Simulation summary

1. SrCaAsBr in P4/mmm, #123: DFT (PBEsol) volume 28.4 Å^3/atom
2. ordered Sn$_{0.1}$Si$_{0.4}$Ge$_{0.5}$ in I$\bar{4}$, #82, -1% uniaxial strain along [100]: GLLB-SC hole eff. mass (directional harmonic avg.) 0.161 m₀
3. MoReSe4 in P-6m2: DFT (r2SCAN) near-Fermi-level density of states (DOS, window half-width ≈ 0.2 eV) 0.645 states/eV per atom
4. chalcopyrite MgSiP$_{2}$, -1.6% uniaxial strain along [001]: DFT (PBEsol) mean lateral strain ε$_{lat}$ 0.589 %
5. scandium zinc germanide (ScZn$_{2}$Ge) in P4/mmm, #123: DFT (PBE) near-Fermi-level density of states (DOS, window half-width ≈ 0.2 eV) 0.292 states/eV per atom, mean carrier speed at the Fermi energy 8.462 10⁵ m/s
6. YLuP$_{4}$C$_{4}$ in P4/m, #83: PET-MAD-S 1.6 (machine-learned potential) Voigt–Reuss–Hill shear modulus 33.40 GPa, aggregate Young's modulus Y (VRH) 86.30 GPa, elastic tensor component C$_{11}$ 102.1 GPa, elastic tensor component C$_{12}$ 63.79 GPa, elastic tensor component C$_{13}$ 36.96 GPa, elastic tensor component C$_{33}$ 142.5 GPa
7. Hg5SeTe4 in Cm, +1% biaxial strain in the (001) plane: DFT (PBEsol) longest Hg bond length in the first coordination shell 2.838 Å, perpendicular strain ε$_{⊥}$ along the (001) normal -1.259 %
8. TiSiO4 in F-43m: LDA+U computed E$_{g}$ (direct) 4.407 eV